{"compound": "Cu2LiP2Sm", "space_group": "P-3m1", "system": "free holes", "method": "HSE06", "Seebeck coefficient at 900 K and a carrier concentration of 1e+18 cm⁻³ [μV/K]": -14, "Seebeck coefficient at 900 K and a carrier concentration of 1e+19 cm⁻³ [μV/K]": -13, "Seebeck coefficient at 900 K and a carrier concentration of 1e+20 cm⁻³ [μV/K]": -6, "Seebeck coefficient at 900 K and a carrier concentration of 1e+21 cm⁻³ [μV/K]": 56}